First-principles data

LAK predicts that monoclinic ordered MoSe1.75Te0.25 (Cm) (remark: doubtful: it includes the strain energy of another functional's geometry) has an E_f of -0.49 eV/atom.
PBEsol predicts that tetragonal ordered InP0.2As0.8 (I-4) (+2% biaxial strain in the (001) plane, other dimensions held) (remark: without LO-TO splitting) has an ω_max(Γ) of 286 cm⁻¹.